{"formula": "trigonal RbCdYF6", "sg": "P312, No. 149", "xc": "GGA-PBEsol", "remark": "without LO-TO splitting", "highest-frequency Γ mode without LO–TO splitting [cm⁻¹]": 445}